Calculated properties

formula & space group & system & method & result & observed \\
\hline
Pb4InTe5 & I4/mmm, No. 139 & - & DFT-r2SCAN & G 23 GPa; Young's modulus (Y) 59 GPa & - \\
Sr3Ga2O6 & R-3c, No. 167 & - & DFT-HSE06 & calculated band-gap energy 4.57 eV & - \\
InSe & I4/mmm & (103) surface & DFT-r2SCAN & surface energy per unit area 0.31 J m⁻² & - \\
GaSbS3 & Cmc21 & - & HSE06+D3 & calculated minimum direct band gap 1.73 eV; D_calc 4.52 g/cm^3; ΔE vs. competing phases 130 meV atom⁻¹ & - \\
SmMoO4Cl & C2/m & (110) surface & DFT-r2SCAN & surface energy per unit area 0.50 J m⁻² & - \\
AgTe5 & P-1 & - & r2SCAN+rVV10 & average volume per atom 29.6 Å³ per atom & - \\
BaSnP & P4/nmm & - & DFT-r2SCAN & phonon mean free path at 50% cumulative lattice thermal conductivity at 300 K (BTE, r2SCAN) 4.2 nm; τ_4ph⁻¹/τ_tot⁻¹ for heat-carrying modes (r2SCAN-BTE, T = 300 K) 39.6 % & - \\
BiSbTeSe2 & R3m, No. 160 & - & DFT-r2SCAN & average volume per atom 31.2 Å³ per atom & - \\
HfZr2C2 & C2/m, No. 12 & - & DFT-r2SCAN & formation energy -0.90 eV per atom & - \\
cotunnite HfO2 & Pnma & temperature: 300 & DFT-PBEsol & c-axis lattice thermal conductivity at 300 K (BTE, PBEsol) 6.57 W/(m·K) & HfO2 (phase not stated): thermal conductivity 1.73 W/(m K) (ceramic) \\
Sc2PtGe & Amm2 & - & DFT-r2SCAN & bulk modulus B 115 GPa & - \\
Sc3MgRu4 & Im-3m, No. 229 & spin-orbit: if heavy & DFT-r2SCAN & phonon-limited resistivity at 300 K along the most conductive direction (r2SCAN, with any spin-orbit correction) 18.57 micro-ohm cm; r2SCAN electrical resistivity anisotropy ratio (max/min, including any SOC correction) 1.00; Ziman resistivity ρ_e-ph at T = 77 K (r²SCAN plus SOC correction, if any) 3.17 micro-ohm cm; relative increase in electron-phonon resistivity with temperature at 300 K in r²SCAN (spin-orbit correction included, if any) 0.357 % per K; electron transport relaxation time τ_tr at 300 K (Drude model, r2SCAN, incl. any SOC correction) 6.9 fs; plasma energy ħω_p calculated with r2SCAN, including any SOC shift 6.16 eV & - \\